Simulation summary

orthorhombic SnAg3, +1.6% biaxial strain parallel to (010); DFT (PBEsol); density of states within about 0.2 eV of the Fermi level 0.285 states/eV per atom
BiTiSc2O6 in R3, #146, +2.4% (11-20) biaxial strain, out-of-plane dimension fixed; DFT (PBEsol); largest spin moment on one atom 0.324 μB; mean in-plane stress, positive in tension 7.015 GPa
Sc2Ge2Te5 in P-3m1, #164, -1% biaxial strain parallel to (11-20); r2SCAN+rVV10; energy relative to the unstrained cell 1.609 meV/atom; mean in-plane stress, positive in tension -0.845 GPa
ScLa3O6 in R-3, #148; PET-OMAD-S (machine-learned potential); volume 16.2 Å³ per atom
cobalt monoboride (CoB) in Pnma, #62, +2% [100] uniaxial strain, lateral dimensions fixed; PET-OMAD-S (machine-learned potential); energy relative to the unstrained cell 4.105 meV/atom; uniaxial stress, positive in tension 8.587 GPa
SnAg2Au3 in C2/m, #12, -0.5% biaxial strain parallel to (001); DFT (PBEsol); calculated band gap 0.00 eV
Mg10GeBi in C2, #5, +1.6% biaxial strain parallel to (001); DFT (PBE) (remark: doubtful); energy relative to the unstrained cell 1.936 meV/atom
B3P2Sb in Imm2, #44; r2SCAN0; calculated smallest direct gap 2.276 eV